Calculated properties

the study of a defect in HSE06 (with r2SCAN+rVV10's lattice and size correction) run on AgAlTe4Zn2 (#121), substitutional silicon impurity at the aluminum site (SiAl) finished: Si's donor level below the conduction-band bottom, by HSE06 = 0.46 eV, defect's acceptor level by HSE06, above the valence-band top = 1.62 eV, defect's deepest level by HSE06, from the nearer band edge = 0.46 eV